At the revPBE level, a slab cut parallel to the (010) plane of ZrCaSi2 (about 8 Å thick (on the ordered crystal's own axes)) shows a calculated energy band gap of 0.00 eV.